According to hybrid DFT (HSE06), the Na_Sr defect in cubic TaSr6O8 (Fm-3m) (1 in 12) has an electronic DOS in a window of about ±0.4 eV centered on the Fermi energy of 0.143 states/eV per atom.

At the HISS level, the (100) surface of tetragonal AlZn7 (I4/mmm) (7.7 Å film) shows an electronic DOS in a window of about ±0.2 eV centered on the Fermi energy of 0.300 states/eV per atom.

According to hybrid DFT (HSE06), a neutral Se vacancy (site 5 of 5) in Zn8SSe7 (Cm) (32-atom cell, from the pure elements) has an energy of formation of 3.84 eV.

According to DFT-PBEsol, rhombohedral CuAgBa2 (R3m) has a frequency of the lowest Γ-point optical mode (negative values denote imaginary frequencies) of 48.45 cm^-1.

According to DFT-PBEsol, trigonal AlGa4InAs6 (P3) has a ΔH_f of -0.30 eV/atom.

At the DFT-PBEsol level, the (100) surface of tetragonal Al2Pd5Y (I4/mmm) (4.1 Å film) shows a surface energy γ of 1.67 J m-2.

According to hybrid DFT (HSE06), monoclinic V2NiS4 (C2/m) has a calculated E_gap of 0.00 eV.

According to r2SCAN+rVV10, monoclinic Mn2RaO3 (C2/m) has a calculated largest gap near E_F of 1.300 eV and a calculated energy separation between the highest filled and lowest empty states of 1.300 eV.